Simulation summary

r2SCAN+rVV10 run on tetragonal AgMg2GaTe4 in I-42m, no. 121 finished: vibrational free energy (50 K) = 24 meV/atom, vibrational free energy (100 K) = 17 meV/atom, vibrational free energy (200 K) = -9 meV/atom, vibrational free energy (298 K) = -47 meV/atom, vibrational free energy (600 K) = -205 meV/atom, vibrational free energy (1000 K) = -476 meV/atom
r²SCAN run on HfCuGe in I4/mmm finished: vibrational free energy (50 K) = 29 meV/atom, vibrational free energy (100 K) = 25 meV/atom, vibrational free energy (200 K) = 6 meV/atom, vibrational free energy (298 K) = -24 meV/atom, vibrational free energy (600 K) = -160 meV/atom, vibrational free energy (1000 K) = -400 meV/atom
r²SCAN run on trigonal SrSnTeO6 in P312, no. 149 finished: vibrational free energy (50 K) = 69 meV/atom, vibrational free energy (100 K) = 67 meV/atom, vibrational free energy (200 K) = 58 meV/atom, vibrational free energy (298 K) = 41 meV/atom, vibrational free energy (600 K) = -45 meV/atom, vibrational free energy (1000 K) = -213 meV/atom
r²SCAN run on hexagonal Sc2(TeO3)3 in P63/m, no. 176 finished: vibrational free energy (50 K) = 64 meV/atom, vibrational free energy (100 K) = 62 meV/atom, vibrational free energy (200 K) = 50 meV/atom, vibrational free energy (298 K) = 30 meV/atom, vibrational free energy (600 K) = -67 meV/atom, vibrational free energy (1000 K) = -250 meV/atom
r2SCAN+rVV10 run on Ho2CdS4 spinel finished: vibrational free energy (50 K) = 33 meV/atom, vibrational free energy (100 K) = 29 meV/atom, vibrational free energy (200 K) = 9 meV/atom, vibrational free energy (298 K) = -20 meV/atom, vibrational free energy (600 K) = -154 meV/atom, vibrational free energy (1000 K) = -390 meV/atom
r2SCAN+rVV10 run on tetragonal CdIn2SnAs4 in I-42m, no. 121 finished: vibrational free energy (50 K) = 26 meV/atom, vibrational free energy (100 K) = 20 meV/atom, vibrational free energy (200 K) = -4 meV/atom, vibrational free energy (298 K) = -39 meV/atom, vibrational free energy (600 K) = -190 meV/atom, vibrational free energy (1000 K) = -450 meV/atom
r2SCAN+U run on trigonal Sr3MnTi2O9 in P-3m1, no. 164 finished: vibrational free energy (50 K) = 62 meV/atom, vibrational free energy (100 K) = 60 meV/atom, vibrational free energy (200 K) = 51 meV/atom, vibrational free energy (298 K) = 33 meV/atom, vibrational free energy (600 K) = -57 meV/atom, vibrational free energy (1000 K) = -232 meV/atom
r2SCAN+U run on MgVO3 in Cmcm finished: vibrational free energy (50 K) = 77 meV/atom, vibrational free energy (100 K) = 76 meV/atom, vibrational free energy (200 K) = 69 meV/atom, vibrational free energy (298 K) = 55 meV/atom, vibrational free energy (600 K) = -20 meV/atom, vibrational free energy (1000 K) = -175 meV/atom
r²SCAN run on cubic Ce2Ac2O7 in Fd-3m, no. 227 finished: vibrational free energy (50 K) = 48 meV/atom, vibrational free energy (100 K) = 45 meV/atom, vibrational free energy (200 K) = 31 meV/atom, vibrational free energy (298 K) = 9 meV/atom, vibrational free energy (600 K) = -100 meV/atom, vibrational free energy (1000 K) = -303 meV/atom
r2SCAN+rVV10 run on monoclinic FeSb2Se4 in C2/m, no. 12 finished: vibrational free energy (50 K) = 21 meV/atom, vibrational free energy (100 K) = 15 meV/atom, vibrational free energy (200 K) = -11 meV/atom, vibrational free energy (298 K) = -49 meV/atom, vibrational free energy (600 K) = -209 meV/atom, vibrational free energy (1000 K) = -481 meV/atom
r²SCAN run on monoclinic Tm(SO4)(OH) in P21/c, no. 14 finished: vibrational free energy (50 K) = 117 meV/atom, vibrational free energy (100 K) = 116 meV/atom, vibrational free energy (200 K) = 108 meV/atom, vibrational free energy (298 K) = 94 meV/atom, vibrational free energy (600 K) = 23 meV/atom, vibrational free energy (1000 K) = -121 meV/atom
r²SCAN run on orthorhombic PtSiS in Pca21, no. 29 finished: vibrational free energy (50 K) = 51 meV/atom, vibrational free energy (100 K) = 49 meV/atom, vibrational free energy (200 K) = 38 meV/atom, vibrational free energy (298 K) = 19 meV/atom, vibrational free energy (600 K) = -81 meV/atom, vibrational free energy (1000 K) = -271 meV/atom
r²SCAN run on cubic Laves phase LaAl2 in Fd-3m finished: vibrational free energy (50 K) = 32 meV/atom, vibrational free energy (100 K) = 29 meV/atom, vibrational free energy (200 K) = 12 meV/atom, vibrational free energy (298 K) = -17 meV/atom, vibrational free energy (600 K) = -146 meV/atom, vibrational free energy (1000 K) = -377 meV/atom
r²SCAN run on monoclinic Mg7Si8O22(O2) in C2/m, no. 12 finished: vibrational free energy (50 K) = 93 meV/atom, vibrational free energy (100 K) = 93 meV/atom, vibrational free energy (200 K) = 87 meV/atom, vibrational free energy (298 K) = 76 meV/atom, vibrational free energy (600 K) = 11 meV/atom, vibrational free energy (1000 K) = -127 meV/atom
r²SCAN run on ullmannite-type BiIrSe finished: vibrational free energy (50 K) = 27 meV/atom, vibrational free energy (100 K) = 23 meV/atom, vibrational free energy (200 K) = 2 meV/atom, vibrational free energy (298 K) = -30 meV/atom, vibrational free energy (600 K) = -171 meV/atom, vibrational free energy (1000 K) = -419 meV/atom
r2SCAN+rVV10 run on orthorhombic Ba2ZnSb2 in Cmc21, no. 36 finished: vibrational free energy (50 K) = 16 meV/atom, vibrational free energy (100 K) = 8 meV/atom, vibrational free energy (200 K) = -23 meV/atom, vibrational free energy (298 K) = -67 meV/atom, vibrational free energy (600 K) = -244 meV/atom, vibrational free energy (1000 K) = -539 meV/atom
r²SCAN run on rhombohedral CaAu3Al7 in R-3c, no. 167 finished: vibrational free energy (50 K) = 36 meV/atom, vibrational free energy (100 K) = 33 meV/atom, vibrational free energy (200 K) = 17 meV/atom, vibrational free energy (298 K) = -10 meV/atom, vibrational free energy (600 K) = -133 meV/atom, vibrational free energy (1000 K) = -356 meV/atom
r²SCAN run on cubic BaLu2O4 in Fd-3m, no. 227 finished: vibrational free energy (50 K) = 50 meV/atom, vibrational free energy (100 K) = 48 meV/atom, vibrational free energy (200 K) = 34 meV/atom, vibrational free energy (298 K) = 12 meV/atom, vibrational free energy (600 K) = -95 meV/atom, vibrational free energy (1000 K) = -294 meV/atom
r2SCAN+U run on orthorhombic Co3V2O8 in Cmc21, no. 36 finished: vibrational free energy (50 K) = 70 meV/atom, vibrational free energy (100 K) = 69 meV/atom, vibrational free energy (200 K) = 61 meV/atom, vibrational free energy (298 K) = 46 meV/atom, vibrational free energy (600 K) = -36 meV/atom, vibrational free energy (1000 K) = -200 meV/atom
r²SCAN run on ScGe3 in Cmcm finished: vibrational free energy (50 K) = 30 meV/atom, vibrational free energy (100 K) = 26 meV/atom, vibrational free energy (200 K) = 7 meV/atom, vibrational free energy (298 K) = -22 meV/atom, vibrational free energy (600 K) = -157 meV/atom, vibrational free energy (1000 K) = -394 meV/atom
r2SCAN+U run on rhombohedral Ba2Mn(BO3)2 in R-3m, no. 166 finished: vibrational free energy (50 K) = 81 meV/atom, vibrational free energy (100 K) = 79 meV/atom, vibrational free energy (200 K) = 67 meV/atom, vibrational free energy (298 K) = 49 meV/atom, vibrational free energy (600 K) = -42 meV/atom, vibrational free energy (1000 K) = -215 meV/atom
r2SCAN+rVV10 run on CaSnS2 in P21/m finished: vibrational free energy (50 K) = 30 meV/atom, vibrational free energy (100 K) = 26 meV/atom, vibrational free energy (200 K) = 7 meV/atom, vibrational free energy (298 K) = -24 meV/atom, vibrational free energy (600 K) = -160 meV/atom, vibrational free energy (1000 K) = -400 meV/atom
r²SCAN run on tetragonal PrIr2Ge2 in P4/nmm, no. 129 finished: vibrational free energy (50 K) = 26 meV/atom, vibrational free energy (100 K) = 22 meV/atom, vibrational free energy (200 K) = 0.0 meV/atom, vibrational free energy (298 K) = -34 meV/atom, vibrational free energy (600 K) = -179 meV/atom, vibrational free energy (1000 K) = -432 meV/atom
r2SCAN+rVV10 run on triclinic UH4C8O6 in P-1, no. 2 finished: vibrational free energy (50 K) = 164 meV/atom, vibrational free energy (100 K) = 162 meV/atom, vibrational free energy (200 K) = 155 meV/atom, vibrational free energy (298 K) = 144 meV/atom, vibrational free energy (600 K) = 85 meV/atom, vibrational free energy (1000 K) = -34 meV/atom